Computed values

LaIrIn5 intermetallic (P4/mmm) | r2SCAN | thermal expansion coefficient along the a axis at 300 K 13.0 ppm/K | b-axis CTE at 300 K 13.0 ppm/K | lattice thermal expansion coefficient (1/c)(dc/dT) at 300 K 11.9 ppm/K
nickel palladium telluride (NiPd2Te2) (Ibam) | r2SCAN | percentage change in lattice constant a for a volume change of 1% 0.33 | per cent change in b-axis length for a unit-cell volume change of 1 per cent 0.63 | percentage change in lattice constant c for a volume change of 1% 0.03
BeCdSn2P4 (I-4) | r2SCAN | mean phonon frequency ⟨ω⟩ for Be atoms 443 cm-1 | mean phonon frequency ⟨ω⟩ for Cd atoms 107 cm-1 | mean phonon frequency ⟨ω⟩ for Sn atoms 137 cm-1 | mean phonon frequency ⟨ω⟩ for P atoms 289 cm-1
ordered Sr0.2Ca0.8S (C2/m) | r2SCAN | mean phonon frequency ⟨ω⟩ for Sr atoms 132 cm-1 | mean phonon frequency ⟨ω⟩ for Ca atoms 182 cm-1 | mean phonon frequency ⟨ω⟩ for S atoms 212 cm-1
SbPS (P1) | r2SCAN+rVV10 and r2SCAN (remark: signs depend on the cell's orientation) | piezoelectric constant e21 -0.01 C m⁻² | piezoelectric constant e22 -0.20 C m⁻² | piezoelectric constant e23 0.00 C m⁻² | piezoelectric constant e24 0.07 C m⁻² | piezoelectric constant e25 0.17 C m⁻² | piezoelectric constant e26 0.09 C m⁻²
chromium manganese arsenide (CrMnAs) (P4/nmm) | r2SCAN | rms vibrational amplitude of chromium in the c direction at 298 K 0.082 Å | root-mean-square displacement of chromium perpendicular to the c axis at 298 K 0.093 Å | rms vibrational amplitude of manganese in the c direction at 298 K 0.085 Å | root-mean-square displacement of manganese perpendicular to the c axis at 298 K 0.112 Å | rms vibrational amplitude of arsenic in the c direction at 298 K 0.078 Å | root-mean-square displacement of arsenic perpendicular to the c axis at 298 K 0.091 Å
strontium indium tantalum oxide (Sr2InTaO6) (C2/m), conduction electrons | r2SCAN + spin-orbit coupling | thermopower at 600 K for a doping level of 1e+18 cm⁻³ -548 μV K⁻¹ | thermopower at 600 K for a doping level of 1e+19 cm⁻³ -352 μV K⁻¹ | thermopower at 600 K for a doping level of 1e+20 cm⁻³ -176 μV K⁻¹ | thermopower at 600 K for a doping level of 1e+21 cm⁻³ -94 μV K⁻¹
potassium sodium iron oxide (KNa2FeO3) (Pnma) | HSE06 | electronic contribution to the dielectric constant 3.04 | refr. index 1.74 | linear birefringence 0.057 | normal-incidence reflectivity from ε∞ 0.073 | electronic part of the polarisability (αel) 9.94 Å³ per formula unit
cesium calcium fluoride (Cs2CaF4) (I4/mmm) | r2SCAN | position of the strongest infrared absorption band 392 cm-1 | intensity of the strongest IR band 437 km/mol | ΣI_IR 1457 km/mol | highest polar longitudinal optical phonon frequency 443 cm-1
calcium scandium gallium sulfide (CaScGaS4) (Imma) | r2SCAN | rms vibrational amplitude of Ca in the a direction at 298 K 0.093 Å | rms vibrational amplitude of Ca in the b direction at 298 K 0.097 Å | rms vibrational amplitude of calcium in the c direction at 298 K 0.098 Å | rms vibrational amplitude of Sc in the a direction at 298 K 0.097 Å | rms vibrational amplitude of Sc in the b direction at 298 K 0.089 Å | rms vibrational amplitude of scandium in the c direction at 298 K 0.086 Å
RbMg4Sb3 (P4/mmm) | r2SCAN+rVV10 | highest phonon frequency ω_max 328 cm-1 | average phonon wavenumber 149 cm-1 | Debye temperature θD from the average phonon frequency 286 K | maximum phonon gap 14 cm-1 | zero-point vibrational energy 27.8 meV atom⁻¹ | constant-volume specific heat (Cv, 298 K) 0.345 J/g·K
α-Mg2V2O7 (P2_1/c), evaluated at temperature T = 300 K | r2SCAN | median phonon MFP for thermal transport 52 nm | median group velocity of heat-carrying phonons 3.8 km s⁻¹ | median phonon scattering time for heat-carrying modes 10 ps